Simulation summary

According to HSE12s, the (010) face of Fe3B [Pnma] (d_slab = 16.3 Å) has a computed band gap of 0.0 eV. At the DFT-LDA level, a neutral titanium-on-zinc antisite (next to 4 Ni and 8 Zn) in Ti2NiZn5 [I4/mmm] (supercell size: 32 atoms) shows a density of states within about 0.4 eV of the Fermi level of 0.667 states/eV per atom. At the r2SCAN meta-GGA level, La2Pt6Ga [C2/m] shows a formation energy of -1.1 eV per atom. According to MACE-MPA-0 (machine-learned potential), the (10-11) face of NbAu4 [R-3m] (d_slab = 10.0 Å) has a surface energy of 1.0 J/m². At the r2SCAN meta-GGA level, FeCoPt4Ni3 [Cm] (remark: doubtful: it includes the strain energy of another functional's geometry) shows a formation energy of -0.2 eV per atom. At the N12 level, Cr5Al [Cmmm] (remark: doubtful: it includes the strain energy of another functional's geometry) shows a formation energy of 0.0 eV per atom. At the GGA-PBEsol level, PdNiAgIn2 [P3m1] shows a density of states within about 0.4 eV of the Fermi level of 0.491 states/eV per atom. At the AM05 level, GePtO4 [Cmmm] shows a volume of 10 Å³ per atom. According to r²SCAN+rVV10, the (100) face of Fe2PtNi [I4/mmm] (d_slab = 7.3 Å) has a work function of 4.8 eV. At the HSE12 level, the (110) surface of MgTiAu4 [P4/mmm] (9.6 Å film) shows a density of states within about 0.2 eV of the Fermi level of 0.374 states/eV per atom. At the optPBE-vdW level, a neutral ruthenium-on-lithium antisite in LiCa2RuO6 [P21/c] (vs. pure elements, 40 atoms/cell) (remark: doubtful: it includes the strain energy of another functional's geometry) shows a formation energy of 0.2 eV. At the r²SCAN+D3(BJ) level, a neutral interstitial carbon atom in Yb5Sn3 [I4/mcm] (supercell size: 32 atoms) shows a density of states within about 0.4 eV of the Fermi level of 8.175 states/eV per atom. According to r²SCAN-L, In substituting for Ga in YCu4Ga [Cmmm] (1 in 6) has a density of states within about 0.4 eV of the Fermi level of 0.481 states/eV per atom. According to DFT-LDA, Hf5IrNi2 [Fmmm] has a density of states within about 0.4 eV of the Fermi level of 1.005 states/eV per atom. At the r²SCAN+D3(BJ) level, Sn2PtS3Se3 [P3m1] shows a formation energy of -0.5 eV per atom. According to GGA-PBEsol, BaCdS2O8 [P-1] has a volume of 13 Å³ per atom. At the GGA-PBEsol level, a nitrogen-for-boron substitution in W2B [I4/mcm] (1/8 substitution) shows a density of states within about 0.4 eV of the Fermi level of 0.537 states/eV per atom. According to r²SCAN+D3(BJ)-ATM, RuAlO4 [P21/c] has a density of states within about 0.4 eV of the Fermi level of 0.253 states/eV per atom, a spin polarisation near the Fermi level of 31.67 % and a largest spin moment on one atom of 1.629 μB. According to N12, neutral interstitial gallium in Ga2Al3BAs6 [Cm] (vs. pure elements, 72 atoms/cell) (remark: doubtful: it includes the strain energy of another functional's geometry) has a formation energy of 1.0 eV. At the r2SCAN meta-GGA level, Y3Ga2Sn2 [C2/m] shows a density of 6.162 g/cm³, a mean distance to the nearest neighbour of 2.776 Å, a lattice constant a of 11.20 Å, a lattice constant b of 4.317 Å, a lattice constant c of 7.820 Å and a β of the conventional cell of 113.5 °. According to PET-OMat-S (machine-learned potential), Zr2ZnAl [I4/mmm] has a lowest optical phonon at the zone centre (negative if imaginary) of 138.3 cm⁻¹. According to r2SCAN meta-GGA, PtPdV6Si2Ge2 [Pm] has a volume of 14 Å³ per atom. At the r2SCAN meta-GGA level, the (11-20) face of Ti3AgS6 [R-3] (d_slab = 11.7 Å) shows a surface energy of 0.5 J/m². At the HISS level, the (11-20) surface of RaCa2As2 [P-3m1] (9.7 Å film) shows a computed band gap of 1.7 eV.